Simulation summary

| Compound | System | Theory | Remark | Lower limit of log10 of the uptake rate on TiN(100) over that on Al2O3 (150 °C) | Lower limit of log10 of the uptake rate on TiN(100) over that on Al2O3 (250 °C) | Lower limit of log10 of the uptake rate on TiN(100) over that on Al2O3 (350 °C) | Upper limit of log10 of the uptake rate on TiN(100) over that on Al2O3 (150 °C) | Upper limit of log10 of the uptake rate on TiN(100) over that on Al2O3 (250 °C) | Upper limit of log10 of the uptake rate on TiN(100) over that on Al2O3 (350 °C) |
|---|---|---|---|---|---|---|---|---|---|
| clean TiN(100) versus amorphous Al2O3 with a surface OH density of 7.2 per nm² | initial uptake of bis(ethylbenzene)molybdenum after the inhibitor butanal (100 Pa; a layer with a one-molecule gap in each cell wherever it stays), precursor partial pressure 10 Pa | transition-state theory on optB88-vdW//r²SCAN+rVV10 (no better than guessing on published processes) | r2SCAN+rVV10 missed its lab check on sticking probabilities; first steps on ideal surfaces, not a film's selectivity; one patch of a glass that a learned potential made; the limits are for a further step that takes 1 s or no time; the slab has a lower form; this approach missed its lab check on selectivity; uptake on Al2O3 is rough; uptake on TiN(100) is rough | -16.1 | -6.9 | -5.2 | -9.1 | -4.1 | -0.7 |